{"formula": "PdWNb14", "sg": "Cmmm, orthorhombic", "xc": "r²SCAN", "permittivity at 633 nm (ε1)": -9.2, "permittivity at 633 nm (ε2)": 25}
{"formula": "Fe9ZnGe2", "sg": "I4/mmm", "xc": "r²SCAN", "permittivity at 633 nm (ε1)": -3.5, "permittivity at 633 nm (ε2)": 19}
{"formula": "Sr5Pd2Zn5", "sg": "C2/m", "xc": "r²SCAN", "permittivity at 633 nm (ε1)": -9.3, "permittivity at 633 nm (ε2)": 10}
{"formula": "Zn2ZrCa", "sg": "P4/mmm, tetragonal", "xc": "r²SCAN", "permittivity at 633 nm (ε1)": 2.6, "permittivity at 633 nm (ε2)": 22}